DFT results

crystal, space group, system, method, result
ZrHfO4, Pc, +1.5% biaxial strain in the (010) plane, GGA-PBE, me* 1.98 mₑ
TiZrPb2O6, Cm, -, GGA-PBEsol, lowest Γ-point phonon frequency excluding acoustic modes (imaginary reported as negative) 27.52 cm⁻¹